{"compound": "clean Cu(111) surface", "system": "surface Cu atom (bonded to 9 Cu, and to C of the adsorbate; level with the adsorbate-free surface's top heavy atom) beside intact adsorbed dicobalt hexacarbonyl tert-butylacetylene, coverage = 0.67/nm2", "method": "RPBE ΔSCF on r²SCAN+rVV10 geometries", "remark": "its lab check passed, but had no case like this; partly dissociated, with a bond stretched by over 18%", "BE(Cu 2p3/2) relative to the Fermi edge with single-line experimental calibration [eV]": 932.71, "binding energy offset of the copper 2p3/2 photoemission peak from the substrate's own peak [eV]": -0.10}